First-principles data

| compound | space group | method | remark | onset of direct absorption at 1 per μm [eV] | calculated onset above band gap [eV] | onset of direct absorption at 10 per μm [eV] | direct absorption at 589 nm [per μm] | efficiency of an ideal solar cell 0.5 μm thick by direct absorption [%] |
|---|---|---|---|---|---|---|---|---|
| PtCu$_2$Y$_2$Ba$_3$O$_{10}$ | C2/m | r2SCAN shifted to the HSE06 gap | - | 3.55 | 0.07 | 3.57 | 0.00 | 0.9 |
| MnAcO$_2$S | Cmcm | r2SCAN shifted to the HSE06 gap | - | 3.42 | 0.16 | 4.04 | 0.00 | 1.2 |
| NbSrCsO$_4$ | P2$_1$/m | r2SCAN shifted to the HSE06 gap | - | 6.04 | 0.37 | 6.58 | 0.00 | 0.0 |
| Ba3Mn2O8 | R-3m | r2SCAN+U shifted to the HSE06 gap | - | 3.54 | 0.04 | 3.81 | 0.00 | 1.1 |
| Li2PbCl4 | I-42d | r2SCAN shifted to the HSE06 gap | - | 4.91 | 0.62 | 5.11 | 0.00 | 0.0 |
| Sr5Br8Cl2 | P4/n | r2SCAN+rVV10 shifted to the HSE06 gap | - | 5.96 | 0.16 | 6.47 | 0.00 | 0.0 |
| C$_9$H$_5$Cl$_2$NO | P2/c | r2SCAN+rVV10 shifted to the HSE06 gap | - | 3.08 | 0.04 | 3.25 | 0.00 | 3.6 |
| InNaAs$_2$O$_7$ | C2/c | r2SCAN shifted to the HSE06 gap | - | 5.07 | 0.44 | 5.93 | 0.00 | 0.0 |
| Ba$_2$H$_3$I | P-3m1 | r2SCAN shifted to the HSE06 gap | - | 3.55 | 0.40 | 3.86 | 0.00 | 0.9 |
| Bi3AsO7 | P-1 | r2SCAN shifted to the HSE06 gap | - | 3.91 | 0.47 | 4.09 | 0.00 | 0.4 |
| PrNa$_3$Cl$_6$ | R3 | r2SCAN+rVV10 shifted to the HSE06 gap | 4f levels left out | 6.48 | 0.07 | 6.59 | 0.00 | 0.0 |
| K2Pb3(CO3)3F2 | P63/mmc | r2SCAN shifted to the HSE06 gap + SOC | - | 4.61 | 0.32 | 4.64 | 0.00 | 0.0 |
| Cs4Sr3F10 | I4/mmm | r2SCAN shifted to the HSE06 gap | - | 8.07 | 0.13 | 9.23 | 0.00 | 0.0 |
| HgHI | C2 | r2SCAN+rVV10 shifted to the HSE06 gap | - | 2.81 | 0.07 | 3.06 | 0.00 | 6.8 |
| AgBr<sub>3</sub>Mn | C2/m, #12 | r2SCAN+U+rVV10 shifted to the HSE06 gap | - | 3.95 | 0.48 | 4.68 | 0.00 | 0.2 |
| Al$_2$Sr$_2$TlF$_{11}$ | I4/mmm | r2SCAN shifted to the HSE06 gap | - | 7.22 | 0.06 | 7.22 | 0.00 | 0.0 |